Crystal  Symmetry  System  Functional  Remark  Result
InBTeF₄  F-43m, cubic  neutral missing indium atom (VIn), supercell of 28 atoms  DFT (r2SCAN)  doubtful: the average over energy may be far from the value at the Fermi level itself, and can even change the other way  electronic density of states near the Fermi level (within about 0.4 eV) 0.337 states/eV per atom
Ba₂SrPt₃Sb₃  R32, rhombohedral  -  DFT (r2SCAN)  -  electronic density of states near the Fermi level (within about 0.4 eV) 0.510 states/eV per atom; maximum phonon frequency at Γ (simulation cell) 189.5 cm^-1; ΔE_mix vs. P-6m2 BaPtSb and P-6m2 SrPtSb 11.43 meV per atom
BaHf₃O₆  R3m, rhombohedral  -  LAK  -  electronic density of states near the Fermi level (within about 0.4 eV) 0.410 states/eV per atom
ordered W₀.₅Mo₀.₅Ge₀.₅Si₁.₅  P4mm, tetragonal  ε_biaxial = +2%, strain plane (001)  DFT (PBEsol)  -  electronic density of states near the Fermi level (within about 0.4 eV) 0.150 states/eV per atom
hcp Cu  -  ε_biaxial = -1.2%, strain plane (0001)  DFT (PBEsol)  doubtful  electronic density of states near the Fermi level (within about 0.4 eV) 0.315 states/eV per atom
ordered Hf₀.₆Zr₀.₄N  R-3m, rhombohedral  oxygen at the nitrogen position (ON) (site 1 of 3), dopant: O, 20%  DFT (PBEsol)  -  electronic density of states near the Fermi level (within about 0.4 eV) 0.339 states/eV per atom
Ta3Ti2C5  C2/m  -  PW91  -  electronic density of states near the Fermi level (within about 0.4 eV) 0.299 states/eV per atom
TaWS₄  -  atomically thin sheet  DFT (PBEsol)  -  electronic density of states near the Fermi level (within about 0.4 eV) 0.410 states/eV per atom
CoAgCu  P3m1  Ru substituting for Co, 1 in 9  DFT (PBEsol)  not the ground state  electronic density of states near the Fermi level (within about 0.4 eV) 0.860 states/eV per atom; spin polarization near the Fermi level -55.07 %; net magnetic moment of the simulation cell (spin only) 14.32 Bohr magnetons; largest atomic spin magnetic moment 1.738 Bohr magnetons
ordered TiSi₀.₈₇₅Ge₀.₁₂₅  P2/m, monoclinic  neutral missing titanium atom (VTi) (next to 8 Si and 4 Ti), supercell of 32 atoms  DFT (PBEsol)  -  electronic density of states near the Fermi level (within about 0.4 eV) 0.673 states/eV per atom
Sn₆C₅Ge  P3m1, trigonal  -  rVV10  -  electronic density of states near the Fermi level (within about 0.4 eV) 0.195 states/eV per atom
Hf₃O  R-3c, rhombohedral  fluorine at the oxygen position (FO), 1 of 8 replaced  DFT (r2SCAN)  -  electronic density of states near the Fermi level (within about 0.4 eV) 0.419 states/eV per atom